Calculated properties

DFT (LDA) predicts that neutral V_Ba in BaSrZnWO6 [F-43m, #216] (40-atom cell, from the pure elements) (remark: doubtful: it includes the strain energy of another functional's geometry) has a formation energy of 9.80 eV.

r2SCAN+D4 predicts that neutral Na_Hg in NaHgF3 [R3c, #161] (40-atom cell, from the pure elements) has a formation energy of -1.46 eV.

DFT-HSE06 predicts that neutral Mo_Ni (site 1 of 2) in D022 MoNi3 [I4/mmm, #139] (36-atom cell, Mo-rich) (remark: doubtful: it includes the strain energy of another functional's geometry) has a formation energy of 0.75 eV.

DFT-r2SCAN gives a neutral W-on-Mo antisite in WMoAl2 [P4mm] (32-atom cell, from the pure elements) a formation energy of 0.27 eV.